- intermediate in the aqueous oxidation of the Ge-Ge bond of GeH(GeH3)(OH)-GeH3 (a cluster model of germanium) by H2O2 with HF, 3 further explicit waters, etchant at 1 mol/L, its parts already together, multistep oxidation; at this point: adduct: ωB97M-V/SMD//B3LYP-D4 Wiberg bond index of the Ge–Ge bond to the leaving group 0.97, intrinsic atomic orbital partial charge on the central germanium atom 0.52 e, IAO charge on the leaving Ge 0.29 e
- second transition state in the aqueous oxidation of the Ge-Ge bond of GeH2(OH)-GeH3 (a cluster model of germanium) by H2O2 with HCl, 3 further explicit waters, etchant at 1 mol/L, its parts already together, multistep oxidation; at this point: H transfer: ωB97M-V/SMD//B3LYP-D4 Wiberg bond index of the Ge–Ge bond to the leaving group 0.97, intrinsic atomic orbital partial charge on the central germanium atom 0.64 e, IAO charge on the leaving Ge 0.28 e
- the transition state in the aqueous oxidation of the Ge-Ge bond of GeH(GeH3)2-GeH3 (a cluster model of germanium) by H2SO5, 3 further explicit waters, etchant at 1 mol/L, its parts already together, one-step oxidation; at this point: 2 Ge-O bonds form, Ge-Ge breaks and O-O breaks: ωB97M-V/SMD//B3LYP-D4 (remark: probably too high, as this functional overestimates saddles with a long O-O bond) Wiberg bond index of the Ge–Ge bond to the leaving group 0.76, intrinsic atomic orbital partial charge on the central germanium atom 0.08 e, IAO charge on the leaving Ge 0.36 e, Ge-O Wiberg bond order (forming bond) 0.19